First-principles data

## hexagonal AlAsO₄ (#190)
r2SCAN+rVV10 results
density ρ: 3.18 g/cm3
ΔE vs. competing phases: 149 meV per atom
energy of cohesion: 5.12 eV atom⁻¹
experiment: AlAsO4 (P3121): density 3.25 g/cm³

## tetragonal Au₃BaGaS₄ (#129)
r2SCAN meta-GGA results
formation energy from the elements: -0.64 eV atom⁻¹

## orthorhombic ClNZn₂ (#33)
HSE06 hybrid DFT results
net magnetization: 0.00 μB per atom

## tetragonal CaO₄Y₂ (#122)
derived from the RPA on formation and cohesion (on r2SCAN's orbitals) results
formation energy per oxygen atom in the random phase approximation: -6.33 eV

## monoclinic CrTe₄V (#14)
r2SCAN+rVV10 results
site magnetic moment (max.): 2.89 Bohr magnetons
μ0M: 0.39 T
magnitude of the spin polarisation P at the Fermi energy: 18 %
energetic preference for ferromagnetism over the lowest-lying alternative ordering: 15 meV per magnetic atom

## orthorhombic HfOTi₂ (#65)
r2SCAN meta-GGA results
calculated electronic band gap: 0.00 eV

## triclinic CaCuNiTe₃ (#1)
r2SCAN meta-GGA results
remark: the magnetic order is undecided
site magnetic moment (max.): 0.89 Bohr magnetons
μ0M: 0.02 T
magnitude of the spin polarisation P at the Fermi energy: 12 %
energetic preference for ferromagnetism over the lowest-lying alternative ordering: 2 meV per magnetic atom

## LaZrO2 (P3)
r2SCAN meta-GGA results
remark: the magnetic order is undecided
net magnetization: 0.03 μB per atom

## triclinic BS₃SbSe (#2)
r2SCAN+rVV10 results
formation energy from the elements: -0.31 eV atom⁻¹

## orthorhombic Rh₃SiTa (#62)
r2SCAN meta-GGA results
formation energy from the elements: -0.57 eV atom⁻¹

## monoclinic CoFO₂Sr (#14), spin-restricted
r2SCAN+U results
calculated electronic band gap: 3.07 eV

## orthorhombic Ca₂Fe₃Si₄ (#63)
r2SCAN meta-GGA results
remark: the magnetic order is undecided
site magnetic moment (max.): 2.41 Bohr magnetons
μ0M: 0.52 T
magnitude of the spin polarisation P at the Fermi energy: 19 %
energetic preference for ferromagnetism over the lowest-lying alternative ordering: 3 meV per magnetic atom